First-principles data

According to r2SCAN, a (11-20)-oriented Cu2NiCo3 surface (P-6m2) (d_slab = 3.7 Å) has a near-Fermi-level density of states (DOS, window half-width ≈ 0.2 eV) of 0.729 states/eV per atom and a maximum local spin moment of 2.150 Bohr magnetons.
According to r2SCAN, the (001) surface of SrCuSn2 (Cmcm) (6.8 Å film) (remark: doubtful) has a near-Fermi-level density of states (DOS, window half-width ≈ 0.2 eV) of 0.600 states/eV per atom.